We ran PBEsol on the (110) surface of Ga2AgSc8 (No. 12) (8.9 Å slab) and found that its E_vac − EF is 3.25 eV. When the (0001) surface of Y4Ir2Pd (R-3m) (15.6 Å film) is calculated with HSE06, the E_vac − EF is 2.55 eV. We ran r²SCAN+SOC on the (101) surface of Al5Pt4Rh (No. 83) (5.6 Å slab) and found that its E_vac − EF is 4.52 eV. We ran PBEsol on a sheet of ordered HfTaS2Te1.5Se0.5 (remark: doubtful) and found that its E_vac − EF is 4.76 eV. We ran r²SCAN on the (11-20) surface of CrFrSe2 (No. 166) (3.9 Å slab) and found that its E_vac − EF is 3.28 eV. When a sheet of Pt3V2Se5Te5 (No. 8) (2 monolayers) is calculated with r²SCAN+D3(BJ) (remark: doubtful), the E_vac − EF is 4.82 eV. We ran r²SCAN on the (110) surface of SnAu2Mg (No. 225) (9.5 Å slab) and found that its E_vac − EF is 4.33 eV. When the (11-20) surface of GaTi4C2S (No. 187) (6.2 Å slab) is calculated with LDA, the E_vac − EF is 3.56 eV. When the (100) surface of Au6Ag2Zn3 (C2/m) (9.2 Å film) is calculated with r²SCAN+SOC, the E_vac − EF is 4.63 eV. When the (110) surface of Pt3Co (No. 47) (4.4 Å slab) is calculated with r²SCAN, the E_vac − EF is 5.43 eV. When the (111) surface of Ir3U (No. 221) (11.6 Å slab) is calculated with HSE06, the E_vac − EF is 4.26 eV. When the (010) surface of CoNb2Si2 (No. 12) (3.7 Å slab) is calculated with PBEsol, the E_vac − EF is 4.54 eV. When the (110) surface of GaZn2Ti3 (No. 123) (7.9 Å slab) is calculated with LDA, the E_vac − EF is 3.74 eV. We ran r²SCAN on a (010) film of CuAg5 (thickness ≈ 8 Å, indexed as {11-20} in the underlying hexagonal cell, Cd substituted for the outermost Ag) and found that its E_vac − EF is 3.89 eV. When a (110) film of Au4PdCa5 (thickness ≈ 8 Å) is calculated with r²SCAN, the E_vac − EF is 2.84 eV. We ran r²SCAN on the (010) surface of CuPtLa2Ge4 (No. 38) (4.3 Å slab) and found that its E_vac − EF is 3.51 eV. We ran HSE06 on the (110) surface of SnCuPdSc (No. 216) (4.5 Å slab) and found that its E_vac − EF is 3.85 eV. When the (010) surface of MoPAs (No. 36) (17.2 Å slab) is calculated with LDA, the E_vac − EF is 4.97 eV. When the (110) surface of W3V3N4 (No. 99) (8.2 Å slab) is calculated with rev-vdW-DF2, the E_vac − EF is 3.89 eV. When the (11-20) surface of Sn2InAu (No. 160) (4.3 Å slab) is calculated with rMS-RPBEl, the E_vac − EF is 4.12 eV. We ran r²SCAN+SOC on the (110) surface of Ru4VSc3 (No. 123) (4.4 Å slab) and found that its E_vac − EF is 3.16 eV. When a (001) film of Sn2PdLa8 (thickness ≈ 13 Å, indices referred to the ordered cell) is calculated with PBEsol+SOC, the E_vac − EF is 3.05 eV. We ran LDA on the (110) surface of half-Heusler IrTaGe (12.6 Å slab) and found that its E_vac − EF is 4.89 eV. We ran PBEsol on the (100) surface of Ba3SiCl2 (Immm) (7.0 Å film) and found that its E_vac − EF is 1.95 eV.